Simulation summary

We ran DFT-r2SCAN on CrCoAs (P-62m) and found that its states at the Fermi level is 0.37 per eV per atom.
When the erbium cobalt phosphide ErCo5P3 (Pnma, #62) is calculated with DFT-r2SCAN, the states at the Fermi level is 0.38 per eV per atom.
When V10Si6C (P-31m) is calculated with DFT-r2SCAN, the states at the Fermi level is 0.71 per eV per atom.
We ran r²SCAN+rVV10 on orthorhombic La$_6$BiS$_4$ (Cmcm, No. 63) and found that its states at the Fermi level is 0.67 per eV per atom.
We ran DFT-r2SCAN on tetragonal WMnPt$_2$ (P4/mmm, No. 123) and found that its states at the Fermi level is 0.58 per eV per atom.
When hexagonal Ca$_2$LaCu$_6$ (P6/mmm, No. 191) is calculated with DFT-r2SCAN, the states at the Fermi level is 0.59 per eV per atom.
When monoclinic Mg$_6$RhAg$_3$ (P2$_1$/m, No. 11) is calculated with DFT-r2SCAN, the states at the Fermi level is 0.32 per eV per atom.
When tetragonal BaNiPdAs$_2$ (I-4m2, No. 119) is calculated with DFT-r2SCAN, the states at the Fermi level is 0.69 per eV per atom.
We ran DFT-r2SCAN on orthorhombic Y$_2$Zn$_3$Si (Pmc2$_1$, No. 26) and found that its states at the Fermi level is 0.27 per eV per atom.
When Cu3Pt3S8 (R-3m) is calculated with DFT-r2SCAN, the states at the Fermi level is 0.21 per eV per atom.
When tetragonal Ti$_5$Ru$_4$Ir (P4/mmm, No. 123) is calculated with DFT-r2SCAN, the states at the Fermi level is 0.35 per eV per atom.
We ran DFT-r2SCAN on V2Mn3Ge2 (R3m) and found that its states at the Fermi level is 0.60 per eV per atom.
We ran DFT-r2SCAN on tetragonal CrRh$_2$S$_4$ (P4$_1$22, No. 91) and found that its states at the Fermi level is 0.47 per eV per atom.
When trigonal Y$_9$Al$_3$N$_2$ (P-3m1, No. 164) is calculated with DFT-r2SCAN, the states at the Fermi level is 0.71 per eV per atom.
When orthorhombic ScNb$_5$ (Cmmm, No. 65) is calculated with DFT-r2SCAN, the states at the Fermi level is 1.22 per eV per atom.
When monoclinic Na$_2$PaNpTe$_4$ (P2/m, No. 10) is calculated with r²SCAN+rVV10, the states at the Fermi level is 0.29 per eV per atom.